Simulation summary

GW (G0W0 from r2SCAN) run on Al4GeMgN6 (P2_1), start: r²SCAN finished: theoretical band gap = 5.4 eV
DFT-r2SCAN run on Bi2GaO6Tl (Pcc2) finished: theoretical band gap = 1.5 eV